We ran r2SCAN on Ag<sub>2</sub>AuMg<sub>2</sub> in C2/m and found that its unscreened plasma energy of free electrons is 7.45 eV, its least unscreened plasma energy over polarisations is 7.00 eV, its lowest plasmon is 8.12 eV, its plasmonic quality −ε1/ε2 at 633 nm is 1.2, its sunlight absorbed by an opaque piece is 21 % and its daylight through a 10 nm film is 29 %. When TiRh3 in Pm-3m is calculated with r2SCAN, the unscreened plasma energy of free electrons is 6.19 eV, the lowest plasmon is 9.71 eV, the plasmonic quality −ε1/ε2 at 633 nm is 0.04, the sunlight absorbed by an opaque piece is 33 %, the daylight through a 10 nm film is 9 % and the mean interband ε2 from 800 to 2500 nm is 43. When ordered Ta<sub>0.5</sub>Nb<sub>0.5</sub> in Cmmm is calculated with r2SCAN, the unscreened plasma energy of free electrons is 8.67 eV, the least unscreened plasma energy over polarisations is 8.56 eV, the lowest plasmon is 10.06 eV, the plasmonic quality −ε1/ε2 at 633 nm is 0.24, the sunlight absorbed by an opaque piece is 32 % and the daylight through a 10 nm film is 33 %. When Ta3Nb2Mo in P21/m is calculated with r2SCAN, the unscreened plasma energy of free electrons is 5.01 eV, the least unscreened plasma energy over polarisations is 4.82 eV, the lowest plasmon is 14.34 eV, the plasmonic quality −ε1/ε2 at 633 nm is 0.15, the sunlight absorbed by an opaque piece is 33 % and the daylight through a 10 nm film is 24 %. When AlC<sub>2</sub>Hf<sub>4</sub>Zn in P-6m2 is calculated with r2SCAN, the unscreened plasma energy of free electrons is 4.16 eV, the least unscreened plasma energy over polarisations is 1.88 eV, the lowest plasmon is 17.44 eV, the plasmonic quality −ε1/ε2 at 633 nm is 0.05, the sunlight absorbed by an opaque piece is 47 % and the daylight through a 10 nm film is 40 %. When Pd<sub>4</sub>Sc<sub>2</sub>Zn<sub>3</sub> in C2/m is calculated with r2SCAN, the unscreened plasma energy of free electrons is 4.14 eV, the least unscreened plasma energy over polarisations is 3.32 eV, the lowest plasmon is 12.15 eV, the plasmonic quality −ε1/ε2 at 633 nm is 0.37, the sunlight absorbed by an opaque piece is 39 % and the daylight through a 10 nm film is 31 %. When Al<sub>3</sub>La<sub>2</sub>RhSi<sub>2</sub>Y in Amm2 is calculated with r2SCAN, the unscreened plasma energy of free electrons is 2.69 eV, the least unscreened plasma energy over polarisations is 2.31 eV, the lowest plasmon is 14.21 eV, the sunlight absorbed by an opaque piece is 49 %, the daylight through a 10 nm film is 20 % and the width of hyperbolic range is 0.00 eV. We ran r2SCAN on Au<sub>5</sub>CuSi in P4/mmm and found that its unscreened plasma energy of free electrons is 7.44 eV, its least unscreened plasma energy over polarisations is 7.21 eV, its plasmonic quality −ε1/ε2 at 633 nm is 1.7, its sunlight absorbed by an opaque piece is 23 %, its daylight through a 10 nm film is 40 % and its width of hyperbolic range is 0.00 eV. We ran r2SCAN on Ag<sub>6</sub>BiIn in P-6m2 and found that its unscreened plasma energy of free electrons is 5.61 eV, its least unscreened plasma energy over polarisations is 5.48 eV, its lowest plasmon is 9.79 eV, its plasmonic quality −ε1/ε2 at 633 nm is 1.2, its sunlight absorbed by an opaque piece is 26 % and its daylight through a 10 nm film is 27 %. We ran r2SCAN on Sc6PdAs2Se3 in C2/m and found that its unscreened plasma energy of free electrons is 2.53 eV, its least unscreened plasma energy over polarisations is 1.93 eV, its lowest plasmon is 16.61 eV, its sunlight absorbed by an opaque piece is 56 %, its daylight through a 10 nm film is 49 % and its width of hyperbolic range is 0.00 eV. When Ga<sub>4</sub>NiPdSc<sub>2</sub> in Amm2 is calculated with r2SCAN, the unscreened plasma energy of free electrons is 4.10 eV, the least unscreened plasma energy over polarisations is 3.43 eV, the lowest plasmon is 14.39 eV, the plasmonic quality −ε1/ε2 at 633 nm is 0.05, the sunlight absorbed by an opaque piece is 44 % and the daylight through a 10 nm film is 25 %. When Ca2LaAu2 in P21/m is calculated with r2SCAN, the unscreened plasma energy of free electrons is 2.75 eV, the least unscreened plasma energy over polarisations is 2.29 eV, the lowest plasmon is 11.09 eV, the plasmonic quality −ε1/ε2 at 633 nm is 0.71, the sunlight absorbed by an opaque piece is 40 % and the daylight through a 10 nm film is 42 %. We ran r2SCAN+rVV10 on Al<sub>2</sub>As<sub>4</sub>Ba<sub>2</sub>La in C2/m and found that its unscreened plasma energy of free electrons is 2.45 eV, its least unscreened plasma energy over polarisations is 1.39 eV, its lowest plasmon is 12.15 eV, its sunlight absorbed by an opaque piece is 67 %, its daylight through a 10 nm film is 50 % and its width of hyperbolic range is 0.13 eV. When Sc2MgNi2 in Immm is calculated with r2SCAN, the unscreened plasma energy of free electrons is 4.17 eV, the least unscreened plasma energy over polarisations is 3.12 eV, the lowest plasmon is 12.88 eV, the plasmonic quality −ε1/ε2 at 633 nm is 0.15, the sunlight absorbed by an opaque piece is 41 % and the daylight through a 10 nm film is 28 %. When Mg2TiPd9 in P4/mmm is calculated with r2SCAN, the unscreened plasma energy of free electrons is 4.35 eV, the least unscreened plasma energy over polarisations is 3.37 eV, the lowest plasmon is 8.11 eV, the plasmonic quality −ε1/ε2 at 633 nm is 0.31, the sunlight absorbed by an opaque piece is 36 % and the daylight through a 10 nm film is 18 %. When AuRu<sub>2</sub>Y<sub>4</sub> in R-3m is calculated with r2SCAN, the unscreened plasma energy of free electrons is 3.27 eV, the least unscreened plasma energy over polarisations is 2.98 eV, the lowest plasmon is 11.34 eV, the plasmonic quality −ε1/ε2 at 633 nm is 0.31, the sunlight absorbed by an opaque piece is 42 % and the daylight through a 10 nm film is 27 %. We ran r2SCAN on B2 AgLi and found that its unscreened plasma energy of free electrons is 7.74 eV, its lowest plasmon is 7.07 eV, its plasmonic quality −ε1/ε2 at 633 nm is 4.0, its sunlight absorbed by an opaque piece is 11 %, its daylight through a 10 nm film is 43 % and its mean interband ε2 from 800 to 2500 nm is 25. When AuNb<sub>3</sub>Rh<sub>2</sub> in P4/mmm is calculated with r2SCAN, the unscreened plasma energy of free electrons is 5.90 eV, the least unscreened plasma energy over polarisations is 5.27 eV, the lowest plasmon is 12.20 eV, the plasmonic quality −ε1/ε2 at 633 nm is 0.22, the sunlight absorbed by an opaque piece is 33 % and the daylight through a 10 nm film is 17 %. When Zr4SiC2 in Cmcm is calculated with r2SCAN, the unscreened plasma energy of free electrons is 3.19 eV, the least unscreened plasma energy over polarisations is 2.67 eV, the lowest plasmon is 18.76 eV, the sunlight absorbed by an opaque piece is 51 %, the daylight through a 10 nm film is 29 % and the width of hyperbolic range is 0.00 eV. When Ga<sub>2</sub>NiPr in Cmmm is calculated with r2SCAN, the unscreened plasma energy of free electrons is 4.44 eV, the least unscreened plasma energy over polarisations is 2.34 eV, the lowest plasmon is 13.51 eV, the plasmonic quality −ε1/ε2 at 633 nm is 0.15, the sunlight absorbed by an opaque piece is 44 % and the daylight through a 10 nm film is 36 %. When Pt<sub>5</sub>Ru<sub>3</sub> in P4/mmm is calculated with r2SCAN, the unscreened plasma energy of free electrons is 6.51 eV, the least unscreened plasma energy over polarisations is 5.02 eV, the plasmonic quality −ε1/ε2 at 633 nm is 0.79, the sunlight absorbed by an opaque piece is 20 %, the daylight through a 10 nm film is 11 % and the width of hyperbolic range is 0.00 eV. We ran r2SCAN on Au<sub>5</sub>SiSn in P4/mmm and found that its unscreened plasma energy of free electrons is 6.52 eV, its least unscreened plasma energy over polarisations is 5.49 eV, its lowest plasmon is 11.34 eV, its plasmonic quality −ε1/ε2 at 633 nm is 0.68, its sunlight absorbed by an opaque piece is 29 % and its daylight through a 10 nm film is 22 %. We ran r2SCAN+rVV10 on GaLaSb<sub>2</sub> in C222<sub>1</sub> and found that its unscreened plasma energy of free electrons is 3.16 eV, its least unscreened plasma energy over polarisations is 0.87 eV, its lowest plasmon is 14.28 eV, its sunlight absorbed by an opaque piece is 48 %, its daylight through a 10 nm film is 25 % and its width of hyperbolic range is 0.28 eV. We ran r2SCAN on Ga<sub>2</sub>Ge<sub>3</sub>La<sub>3</sub> in I4cm and found that its unscreened plasma energy of free electrons is 2.04 eV, its least unscreened plasma energy over polarisations is 1.88 eV, its lowest plasmon is 13.66 eV, its sunlight absorbed by an opaque piece is 45 %, its daylight through a 10 nm film is 23 % and its width of hyperbolic range is 0.00 eV.